Simulation summary

According to harmonic transition-state theory on RPBE//rev-vdW-DF2, the reaction Ru(EtCp)(dmpd)* → Ru(EtCp)* + dmpd* on Ru(0001) (dmpd: 2,4-dimethylpentadienyl) (remark: an adsorbed state has a lower form, perhaps behind a barrier; only an estimate, as no saddle converged; the reactant is unbound in this method, so this means little) has a log₁₀ of the forward rate constant kf (s⁻¹) at 200 °C of 3.7, a log₁₀ of the forward rate constant kf (s⁻¹) at 300 °C of 5.3 and a log₁₀ of the forward rate constant kf (s⁻¹) at 400 °C of 6.3.